According to DFT (PBEsol), CoCuSi4 in R-3m (+3% isotropic strain within the (0001) plane) has a relative change in the (0001) interplanar spacing of -2.303 %. At the SevenNet-0+D3(BJ) (machine-learned potential) level, InGa3Te2Se2 in P3m1 (-1.6% isotropic strain within the (0001) plane) shows a minimum optical phonon frequency ω_min at the Γ point (imaginary modes negative) of 14.79 1/cm. According to DFT-LDA, SiWO4 in Cmmm (with the lattice vectors of SiGeO4) has a mean NN distance of 1.725 angstrom and an average distance from the W site to its 6 nearest neighbors of 1.944 angstrom. At the DFT-LDA level, VSn3S7Se in P3m1 (remark: doubtful: it includes the strain energy of another functional's geometry) shows an enthalpy of formation of -0.53 eV atom⁻¹. At the DFT (r2SCAN) level, La2YScO6 in Amm2 (remark: doubtful) shows a hole effective mass m_h* harmonically averaged over directions of 1.253 m₀. At the DFT (r2SCAN) level, Re3B in Cmcm (uniaxially strained by +1% along [100]) shows a density of states N(E) averaged over approximately E_F ± 0.2 eV of 0.541 states/eV per atom, an elastic strain energy of 1.803 meV atom⁻¹ and a σ_uniaxial (tensile > 0) of 4.265 GPa. According to PBE+D3(BJ), ScInTe3 in P3m1 has a volume per atom of 33.6 Å³/atom. At the PET-OMat-S (machine-learned potential) level, Ga5AlP6 in Pm shows a volume per atom of 20.9 Å³/atom. According to PBE+D3, Se in C2/m has a ⟨v_F⟩ of 6.149 10⁵ m/s and an energy per atom referenced to the P3221 structure of 123.3 meV atom⁻¹. According to PW91, double perovskite Cs2CuBiCl6 in Fm-3m has a calculated electronic band gap of 0.91 eV. At the hybrid DFT (HSE06) level, Hg2SSe in R-3m shows a calculated electronic band gap of 0.00 eV. At the DFT (PBE) level, BiInGa2O6 in P-3m1 shows a calculated minimum vertical band gap of 1.774 eV. At the DFT (PBEsol) level, Ho2O2S in P-3m1 shows a volume per atom of 15.8 Å³/atom. According to DFT (PBEsol), Hg2Zn2S3Se in P3m1 has a length of lattice vector a of 3.984 angstrom, a length of lattice vector c of 13.37 angstrom, a calculated density of 6.388 g/cc and a mean NN distance of 2.408 angstrom. At the PET-OMat-S (machine-learned potential) level, LaCeH6 in R-3m shows a G_Hill of 25.28 GPa, a VRH-averaged elastic modulus E of 67.79 GPa, a C11 of 139.1 GPa, a C12 of 46.73 GPa, a C13 of 26.05 GPa and a C33 of 161.9 GPa. According to DFT-LDA, PbBi in P-6m2 has a volume per atom of 29.3 Å³/atom. According to DFT (r2SCAN), cubic AlAs (+0.75% isotropic strain within the (001) plane) has an elastic strain energy of 0.856 meV atom⁻¹ and an average in-plane stress (σ_xx + σ_yy)/2 (tensile > 0) of 0.880 GPa. According to DFT-LDA, In2TeSe in P4/mmm has a C44 of 4.02 GPa, an isotropic Poisson ratio (VRH) of 0.414, a polycrystalline longitudinal sound velocity of 2.953 km s⁻¹, an aggregate shear-wave velocity V_S of 1.129 km s⁻¹ and a Θ_D (elastic) of 130.8 K. At the DFT (PBEsol) level, Rb2TaCl6 in Fm-3m shows an isotropic Poisson ratio (VRH) of 0.260, a polycrystalline longitudinal sound velocity of 2.575 km s⁻¹, an aggregate shear-wave velocity V_S of 1.467 km s⁻¹ and a Θ_D (elastic) of 161.2 K. According to PBE+U, PbFe3Mn4O12 in R-3 has a largest local magnetic moment (spin contribution) of 4.260 μB. At the DFT (r2SCAN) level, Al3PAs2 in Imm2 shows a K_0 of 81 GPa. At the GFN1-xTB (tight binding) level, NbMoSSe3 in P3m1 (remark: doubtful: it relaxed to a cell whose proportions differ from the given one's by over 8%) shows a volume per atom of 18.2 Å³/atom. According to DFT-LDA, YGa2 in P6/mmm has an electronic DOS g(E_F) of 0.416 states/eV per atom and a ⟨v_F⟩ of 6.309 10⁵ m/s. At the PET-OMAD-S+D3(BJ) (machine-learned potential) level, Sc3AlN4 in P4/mmm shows a volume per atom of 10.3 Å³/atom. At the PET-OMat-S (machine-learned potential) level, LiNiVO4 in Cmcm (+5.4% shear strain between [010] and [100]) shows an elastic strain energy of 4.753 meV atom⁻¹ and a shear stress component of 2.582 GPa. At the DFT (PBE) level, HfTi4V2N7 in R3m shows an enthalpy of formation of -1.46 eV atom⁻¹. At the DFT (r2SCAN) level, Mn2PI in Cm (-3% uniaxial strain along [100]) (remark: doubtful) shows a hole effective mass m_h* harmonically averaged over directions of 0.488 m₀. At the DFT (PBE) level, half-Heusler ScNiBi in F-43m (-2.4% isotropic strain within the (001) plane) (remark: doubtful: the gap is so narrow that the bands may be crossed or inverted) shows a calculated minimum vertical band gap of 0.965 eV. According to DFT (PBE), MgPb2SSe2 in P-3m1 has a K_0 of 53 GPa. According to DFT (PBE), Cu2HgHfS4 in I-42m has a K_0 of 66 GPa. According to DFT-LDA, TiNbCu4Al2 in Pmm2 has a calculated electronic band gap of 0.00 eV. According to DFT (PBE), Pb2ZrTiO6 in R3m has a calculated electronic band gap of 2.51 eV.